First-principles data

initially bare amorphous Al2O3, after adsorbing 0.9 HCl per nm², 1.11 nm² cell; r2SCAN+rVV10 (remark: a rebuilt layer, which a real surface needn't reach; one patch of a glass that a learned potential made); pre-modification mean Bader charge of surface Al that becomes bonded to 1 added Cl: 2.56 e; final-state mean Bader charge of surface aluminum bonded to 1 added Cl: 2.56 e; dbb(Al–O), mean over intact back bonds, before modification, surface Al bonded to 1 added Cl: 1.725 Å; final mean length of surviving Al–O back bonds at surface Al coordinated by 1 added Cl: 1.772 Å
InGaZnO₄ (amorphous, initially bare) after HCl adsorption to a surface coverage of 12.0 per square nanometer, 1.16 nm² cell; r2SCAN+rVV10 (remark: a rebuilt layer, which a real surface needn't reach; one patch of a glass that a learned potential made); pre-modification mean Bader charge of surface Ga that becomes bonded to 1 added Cl: 1.96 e; final-state mean Bader charge of surface gallium bonded to 1 added Cl: 1.95 e; dbb(Ga–O), mean over intact back bonds, before modification, surface Ga bonded to 1 added Cl: 1.849 Å; final mean length of surviving Ga–O back bonds at surface Ga coordinated by 1 added Cl: 1.988 Å
m-HfO₂(1̄11), clean before modification, with 6.9 O nm⁻² converted to 2 Cl each, 1.31 nm² cell; r2SCAN+rVV10 (remark: a rebuilt layer, which a real surface needn't reach); mean net Bader charge before modification, lifted surface Hf atoms bonded to 5 added Cl atoms: 2.69 e; Bader charge after modification (mean), lifted surface Hf bonded to 5 added Cl: 2.42 e
rearranged form of bare β-Si3N4(0001), after replacing 2 N by 3 O at 5.3 places per nm², 1.50 nm² cell; r2SCAN+rVV10 (remark: a rebuilt layer, which a real surface needn't reach; the slab may be too thin); pre-modification mean Bader charge of surface Si that becomes bonded to 1 added O: 3.19 e; final-state mean Bader charge of surface silicon bonded to 1 added O: 3.25 e; dbb(Si–N), mean over intact back bonds, before modification, surface Si bonded to 1 added O: 1.743 Å; final mean length of surviving Si–N back bonds at surface Si coordinated by 1 added O: 1.731 Å
H/Al(110) with 8.9 H atoms nm⁻² adsorbed on the originally clean surface, 0.90 nm² cell; r2SCAN+rVV10 (remark: a rebuilt layer, which a real surface needn't reach); pre-modification mean Bader charge of surface Al that becomes bonded to 1 added H: -0.01 e; final-state mean Bader charge of surface aluminum bonded to 1 added H: 0.50 e; mean d(Al–Al) of intact back bonds, pre-modification, surface Al receiving 1 added H: 2.803 Å; mean Al–Al back-bond length after modification, intact back bonds of surface Al bonded to 1 added H: 2.838 Å